PBEsol run on an α-In2Se3-type monolayer of Ga2S2Se (S-Ga-S-Ga-Se from the bottom), relaxed from a polar start, fourfold metal below and sixfold above (remark: not checked against measurements) finished: theoretical band gap E_g = 0.95 eV
HSE06 on r2SCAN+rVV10 geometries run on beryllium- and titanium-codoped wurtzite GaN, with 8.33% and 8.33% of cation sites occupied, respectively, no applied stress, one quasirandom Ga40Be4Ti4N48 supercell, lowest-energy route found for polarity inversion of 48 f.u., path unconstrained finished: theoretical band gap E_g (at the transition state) = 3.06 eV
LDA run on tetragonal (P42/nmc) Hf0.75Zr0.25O2 with Ca on 6.25% of the cation sites and compensating vacancies on 3.12% of the O sites, stress-free, one quasi-random Hf23Zr7Ca2O62 cell (remark: not checked against measurements; the tetragonal cell is distorted, and is tetragonal only on average) finished: theoretical band gap E_g (counting any defect levels) = 4.04 eV
PBEsol run on monoclinic (P21/c) Hf0.25Zr0.75O2 with Sr on 6.25% of the cation sites and compensating vacancies on 3.12% of the O sites, stress-free, one quasi-random Zr23Hf7Sr2O62 cell (remark: not checked against measurements) finished: theoretical band gap E_g (counting any defect levels) = 3.63 eV
HSE06 on r2SCAN+rVV10 geometries run on ZrO2:Tm (Pca2₁, 18.8% cation-site substitution, 4.69% of O sites vacant for charge balance), relaxed lattice parameters and positions (zero stress), one Zr26Tm6O61 SQS, no configurational averaging (remark: not checked against measurements; the polar phase is strongly distorted; 4f levels left out) finished: theoretical band gap E_g (counting any defect levels) = 5.12 eV
HSE06 on r2SCAN+rVV10 geometries run on a bilayer of α-In2Se3-type In2S3 (fourfold side down) on α-In2Se3-type In2S3 (fourfold side up) in AcBbA BcCaB stacking, under a vertical pressure of 8 GPa, sites lettered from the bottom, anions in capitals (remark: not checked against measurements; a layer's own planes slip at some shifts, so it may keep its form only by symmetry) finished: theoretical band gap E_g = 1.89 eV
r2SCAN run on Y-doped layered hexagonal AlN (8.33% of cation sites, layers held flat), in-plane lattice fixed to that of wurtzite (0001) at +3% biaxial strain, one Al44Y4N48 special quasirandom structure (remark: the same calculation in HSE06 missed its lab check) finished: theoretical band gap E_g (counting any defect levels) = 3.20 eV
r2SCAN run on Hf0.5Zr0.5O2, polar orthorhombic phase (Pca21), coherent with the (101) plane of the polar phase at 0% biaxial strain, in its own most stable orientation, one SQS supercell (Hf16Zr16O64) (remark: not checked against measurements) finished: theoretical band gap E_g = 4.58 eV
HSE06 on r2SCAN+rVV10 geometries run on antipolar orthorhombic (Pbca) ZrO2 with Ca on 6.25% of the cation sites and compensating vacancies on 3.12% of the O sites, clamped to the polar phase's (111) plane at -2% biaxial strain, in its own lowest orientation, one quasi-random Zr30Ca2O62 cell (remark: not checked against measurements) finished: theoretical band gap E_g (counting any defect levels) = 5.32 eV
PBEsol run on planar-constrained hexagonal h-Zn0.67Mg0.33O doped with La on 4.17% of cation sites and charge-balanced by 2.08% cation vacancies, relaxed lattice parameters and positions (zero stress), one Zn29Mg16La2O48 SQS, no configurational averaging (remark: the same calculation in HSE06 missed its lab check) finished: theoretical band gap E_g (counting any defect levels) = 1.46 eV
HSE06 on r2SCAN+rVV10 geometries run on Sr/Ta co-substituted Pca2₁ ZrO2 (Sr on 6.25% of cation sites, Ta on 12.5% of cation sites), relaxed lattice parameters and positions (zero stress), one Zr26Ta4Sr2O64 SQS, no configurational averaging (remark: not checked against measurements) finished: theoretical band gap E_g (counting any defect levels) = 5.14 eV
LDA run on antipolar o-HfO2 (Pbca) with 6.25% Er cation substitution compensated by 1.56% vacancies on the O sublattice, coherent with the (001) plane of the polar phase at +2% biaxial strain, in its own most stable orientation, one SQS supercell (Hf30Er2O63) (remark: not checked against measurements; 4f levels left out) finished: theoretical band gap E_g (counting any defect levels) = 3.78 eV